[r²SCAN+rVV10] P-6m2 WC(10-11)/P6_3/mcm Hf5Al3N(10-10) junction: work of separation = 3.92 J/m², shortest distance across = 2.06 Å, contact potential = -0.536 eV
[r²SCAN+rVV10] P6_3/mmc Zr(0001)/P6_3/mmc Hf2S(0001) junction, coincidence cell 3: work of separation = 4.43 J/m², shortest distance across = 2.64 Å, contact potential = -1.76 eV
[r²SCAN+rVV10] R-3m PdCoO2(01-12)/P-3m1 Ta2C(01-11) junction: work of separation = 3.12 J/m², shortest distance across = 1.97 Å, contact potential = 0.434 eV
[r²SCAN+rVV10] P4_2/mnm GeO2(100)/P4_2/mnm TiO2(110) junction, coincidence cell 3: work of separation = 0.399 J/m², shortest distance across = 2.02 Å, interface dipole = 0.727 eV
[r²SCAN+rVV10] I23 Bi12GeO20(110)/I23 Bi12SiO20(110) junction: work of separation = 1.55 J/m², shortest distance across = 2.21 Å, interface dipole = -0.00727 eV
[r²SCAN+rVV10] Fm-3m LiBr(100)/R-3m Bi2Te3(0001) junction: work of separation = 0.232 J/m², shortest distance across = 3.40 Å, interface dipole = 0.232 eV
[r²SCAN+rVV10] I4/mmm MoSi2(001)/Fm-3m Cs2PbCl6(100) junction (remark: this method failed a lab check: work of separation): work of separation = 0.436 J/m²
[r²SCAN+rVV10] two-layer Nb2SiTe4 slab (remark: this method failed a lab check: work of separation): work of separation = 0.320 J/m²